Q: What does ωB97M-V//PBE0-D3(BJ) give for the gas-phase reaction ZnCl2 + HF → ZnFCl + HCl (remark: not checked against measurements; the saddle lies below the separated products; the barrier from the reactants' complex may be much higher)?
A: The activation enthalpy at 298 K (one step, from separated reactants) is 33.3 kJ/mol, the Gibbs energy of activation at 298 K and 1 bar (one step, from separated reactants) is 68 kJ/mol, the Gibbs energy of activation at 500 K and 1 bar (one step, from separated reactants) is 92 kJ/mol and the Gibbs energy of activation at 700 K and 1 bar (one step, from separated reactants) is 117 kJ/mol.

Task: estimate the r2SCAN-D4//PBE0-D3(BJ) result for the gas-phase reaction AlH3 + HF → AlH2F + H2 (remark: not checked against measurements; the reactants first form a complex; the barrier from the reactants' complex may be much higher).
Answer: activation enthalpy at 298 K (one step, from separated reactants) -51.7 kJ/mol

Q: What does optB88-vdW//PBE0-D3(BJ) give for the gas-phase reaction Ti(N(CH3)2)4 → TiH(N(CH3)2)3 + CH3NCH2 (remark: the same calculation in ωB97M-V missed its lab check on main-group barriers; the saddle lies below the separated products)?
A: The activation enthalpy at 298 K (one step) is 184.6 kJ/mol.

Q: What does r2SCAN-D4//ωB97X-D3(BJ) give for the gas-phase reaction SiCl3(CH2CH2CH3) + Si(O)(OSiH3)3 → SiCl3(CHCH2CH3) + Si(OH)(OSiH3)3 (second reactant: a molecular model of a non-bridging oxygen, which is an Si-O radical; surface modeled: silica) (remark: not checked against measurements)?
A: The activation enthalpy at 298 K (from separated reactants, doublet path) is -42.3 kJ/mol.

Task: estimate the PW6B95-D3(BJ)//ωB97X-D3(BJ) result for the gas-phase reaction CoCp(CO) + Si(NH2)(OSiH3)3 → CoH(NHSi(OSiH3)3)Cp(CO) (second reactant: a molecular model of an amino group on oxide; surface modeled: silicon oxynitride) (remark: not checked against measurements).
Answer: activation enthalpy at 298 K (from separated reactants, singlet path) 78.3 kJ/mol

Task: estimate the ωB97M-V//ωB97X-D3(BJ) result for the vapor-phase conversion of Mo(CO)5 into MoH(CH3O)(CO)5 via CH3OH oxidative addition (remark: this method missed its lab check on activation energies).
Answer: activation enthalpy at 298 K (from separated reactants, singlet path) 93.3 kJ/mol

Q: What does r2SCAN-D4//PBE0-D3(BJ) give for the gas-phase reaction ZrCp2Me2 + NH3 → ZrCp2Me(NH2) + CH4 (remark: not checked against measurements; the barrier from the reactants' complex may be much higher)?
A: The activation enthalpy at 298 K (one step, from separated reactants) is 58.3 kJ/mol.

Q: What does RPBE//PBE0-D3(BJ) give for the gas-phase reaction Pt(CH3)3Cp → Pt(CH3)2 + cyclo[CH(CH3)CHCHCHCH] (remark: the same calculation in ωB97M-V missed its lab check on main-group barriers)?
A: The activation enthalpy at 298 K (one step) is 175.6 kJ/mol.

Q: What does ωB97M-V//PBE0-D3(BJ) give for the gas-phase reaction Sn(Me-amd)2 + H2O → Sn(OH)(Me-amd) + HMe-amd (Me-amd: N,N'-dimethylacetamidinato) (remark: not checked against measurements; the saddle lies below the separated products; the reactants first form a complex; the barrier from the reactants' complex may be much higher)?
A: The activation enthalpy at 298 K (one step, from separated reactants) is -20.8 kJ/mol, the Gibbs energy of activation at 298 K and 1 bar (one step, from separated reactants) is 31 kJ/mol, the Gibbs energy of activation at 500 K and 1 bar (one step, from separated reactants) is 65 kJ/mol and the Gibbs energy of activation at 700 K and 1 bar (one step, from separated reactants) is 99 kJ/mol.

Task: estimate the PBE0-D3(BJ) result for the gas-phase reaction MoO2(acac)2 → MoO2(CH3C(O)CHC(CH2)O) + Hacac (Hacac: acetylacetone (enol), acac: acetylacetonate) (remark: the same calculation in ωB97M-V missed its lab check on main-group barriers; the saddle lies below the separated products).
Answer: activation enthalpy at 298 K (one step) 160.6 kJ/mol and activation entropy at 298 K and 1 bar (one step) -32 J/(mol K)

Q: What does PW6B95-D3(BJ)//ωB97X-D3(BJ) give for the homogeneous gas reaction MoO2I2 + HI → MoO(OH)I3 (addition route) (remark: not checked against measurements; part of the path wasn't followed, so the barrier may be higher)?
A: The activation enthalpy at 298 K (from separated reactants, singlet path) is 48.2 kJ/mol.

Q: What does ωB97M-V//PBE0-D3(BJ) give for the gas-phase reaction BiH2(iBu) → BiH3 + Me2C=CH2 (remark: not checked against measurements; a lower saddle may have been missed)?
A: The activation enthalpy at 298 K (one step) is 226.8 kJ/mol, the Gibbs energy of activation at 298 K and 1 bar (one step) is 226 kJ/mol, the Gibbs energy of activation at 500 K and 1 bar (one step) is 225 kJ/mol and the Gibbs energy of activation at 700 K and 1 bar (one step) is 224 kJ/mol.